Simulation summary

When a 2D sheet of C₂CuF₆O₆S₂ (space group P-1, No. 2) (2-layer slab) is calculated with r2SCAN+D4, the electron affinity is 5.9 eV.

We ran r2SCAN on the (010) surface of NbVO5 (space group P21/m) (5.5 Å film) and found that its electron affinity is 4.9 eV.

When the CuF₄Pb(010) surface (space group C2/m, No. 12) (t_film = 5.7 Å) is calculated with HSE06 (remark: doubtful: the cells may differ in a second way, such as a distortion that only some of them made, so their differences needn't come from the stated change), the electron affinity is 4.3 eV.

When the FH₅Rb₂Si(100) surface (space group I4mm, No. 107) (t_film = 5.7 Å) is calculated with r2SCAN, the electron affinity is 1.2 eV.

We ran MS0 on the β-O₃Te(10-10) surface (t_film = 7.2 Å) and found that its electron affinity is 7.1 eV.

When the AuCl₂K(100) surface (space group C2/m, No. 12) (t_film = 16.3 Å) is calculated with HISS+SOC, the electron affinity is 2.1 eV.

We ran HSE06 on a sheet of NiC4N2H8O4 (space group C2/m) (2 layers) and found that its electron affinity is 2.6 eV.

We ran mBEEF on the S₄SnZr(100) surface (space group P2₁, No. 4) (t_film = 18.7 Å) and found that its electron affinity is 6.1 eV.

We ran HLE17 on the Cd₃HgS₄(010) surface (space group Pmn2₁, No. 31) (t_film = 14.3 Å) and found that its electron affinity is 5.5 eV.

When the F₃Li₂Rb(100) surface (space group I4/mmm, No. 139) (t_film = 5.8 Å) is calculated with r2SCAN+D3(BJ)-ATM, the electron affinity is 0.6 eV.

When the AlGaInP₃(010) surface (space group Cc, No. 9) (t_film = 11.9 Å) is calculated with r2SCAN+D3(BJ), the electron affinity is 3.9 eV.

We ran r2SCAN on the (10-10) surface of MgPb2Se3 (space group P-3m1) (3.6 Å film) and found that its electron affinity is 3.6 eV.